First-principles data

Q: What does r2SCAN+rVV10 give for the band of the antisymmetric C-H stretch of CH3 bonded to Si (4 modes per cell) at the reacting site after the step O-H* + SiMe3(NC4H8) → O-SiMe2(NC4H8)* + CH4 on a-SiO<sub>2</sub> surface at a coverage of 4.1 OH/nm² (cell area 1.5 nm²) (remark: such values missed their lab check in r2SCAN+rVV10; one small patch, and a learned potential made the glass; the product may have lower forms)?
A: The ω<sub>harm</sub> (lowest mode of the band) is 3098 cm-1 and the highest harmonic normal-mode frequency within the band is 3109 cm-1.

Q: What does r2SCAN+rVV10 give for the band of the bend of SiH bonded to Ge and two Si (2 modes per cell) beside the reacting site before the step SiH2Cl2(g) → SiH2Cl* + Cl* (at two bonded surface atoms (bare Ge and bare Ge)) on H/Si(110) (H-capped everywhere but the reacting site) (cell area 1.3 nm²)?
A: The ω<sub>harm</sub> (lowest mode of the band) is 609 cm-1 and the highest harmonic normal-mode frequency within the band is 642 cm-1.